Calculated properties

formula & case & method & remark & reactive adsorption energy from the gas (negative if exothermic) [eV] \\
\hline
MoF$_{6}$ adsorbate on a bare β-Si$_{3}$N$_{4}$(0001) slab & coverage 0.67 per nm², reacted: split into MoF3 (on N) and 3 × F (on Si), 3 Mo-F bonds opened & r2SCAN+rVV10 & not checked against measurements; the surface is metastable, as it has a lower form; other products may be lower & -7.36 \\
Ta(110) with adsorbed AsH$_{3}$ and no other surface species or termination layer & coverage 0.81 per nm², reacted: split into As (on Ta) and 3 × H (on Ta), 3 As-H bonds opened & vdW-DF2 & the same calculation in r2SCAN+rVV10 missed its lab check & -4.78 \\
ZrCl4 adsorbed on bare Si(111), with adatoms and rest atoms (2×2) & coverage 0.65 per nm², reacted: split into ZrCl3 (on Si) and Cl (on Si), 1 Zr-Cl bond opened & RPBE-D3//r2SCAN+rVV10 & the same calculation in r2SCAN+rVV10 missed its lab check; other products may be lower & -1.46 \\
CF$_{2}$ adsorbed on α-cristobalite SiO$_{2}$(101) with 4.9 Si-H per nm² & coverage 0.61 per nm², reacted: CHF2 (with H from the surface, on Si) & ωB97M-V//r2SCAN+rVV10 & not checked against measurements; other products may be lower & -2.54 \\
Hf(NMe2)4 adsorbed on GaN(10-10), with one F on each top Ga and one H on each top N & coverage 1.01 per nm², reacted: HfC8H25N4 (with H from the surface, on F) & rev-vdW-DF2//r2SCAN+rVV10 & not checked against measurements; other products may be lower & -1.95 \\
SiH3(NMe2) adsorbed on Pt(111), with a quarter layer of O in fcc hollows (2×2) & coverage 0.94 per nm², reacted: split into SiC2H8N (on O and Pt) and OH (with O from the surface, unbound), 2 Si-H bonds opened and 1 N-H bond formed & rev-vdW-DF2 & not checked against measurements; other products may be lower & -5.02 \\
XeF2 adsorbed on aminated monoclinic HfO2(001), with 3.8 bridging NH2 and 3.8 bridging OH per nm² & coverage 0.95 per nm², reacted: split into Xe (unbound) and 2 × F (on Hf), 2 Xe-F bonds opened & RPBE-D3//r2SCAN+rVV10 & not checked against measurements; the surface is metastable, as it has a lower form; other products may be lower & -3.04 \\
TaCl$_{5}$ on clean AlN(10$\bar{1}$0) & coverage 1.08 per nm², reacted: split into TaCl4 (on Al and N) and Cl (on Al), 1 Ta-Cl bond opened & rev-vdW-DF2//r2SCAN+rVV10 & not checked against measurements; other products may be lower & -5.42 \\
NF3 adsorbed on W(110), with half a layer of O in threefold hollows (2×1) & coverage 0.88 per nm², reacted: split into N (on W) and 3 × F (on W), 3 F-N bonds opened & vdW-DF2 & not checked against measurements; other products may be lower & -9.88 \\
Si$_{0.5}$Ge$_{0.5}$(100) with OH on each dimer's Si and H on its Ge, on alternate sides of the row, with adsorbed Si$_{2}$H$_{6}$ & coverage 0.82 per nm², reacted: split into SiH3 (on Si) and SiOH4 (with OH from the surface, unbound), 1 Si-Si bond opened & ωB97M-V//r2SCAN+rVV10 & not checked against measurements; one random arrangement of the alloy; other products may be lower & -0.86 \\
Si2Cl6 adsorbed on bare wurtzite ZnO(10-10) & coverage 0.75 per nm², reacted: split into Si2Cl5 (on O and Zn) and Cl (on Zn), 1 Si-Cl bond opened & ωB97M-V//r2SCAN+rVV10 & not checked against measurements; other products may be lower & -4.16 \\
SiH3(NiPr2) adsorbed on bare TiN(111), ending in Ti & coverage 1.08 per nm², reacted: split into SiC6H14N (on Ti) and 3 × H (on Ti), 2 Si-H and 1 C-H bonds opened & r2SCAN+rVV10 & this method missed its lab check; the slab's magnetism is unchecked; the slab's magnetism is probably much exaggerated; other products may be lower & -5.92 \\